crystal & space group & functional & remark & result \\
\hline
Hf$_5$TiC$_6$ & C2/m & DFT-PBE & doubtful: it includes the strain energy of another functional's geometry & E$_{form}$ -0.98 eV atom⁻¹ \\
TiSiO$_4$ (titanium orthosilicate) & Pmn2$_1$ & DFT-HSE06 & - & computed E$_{gap}$ 3.17 eV \\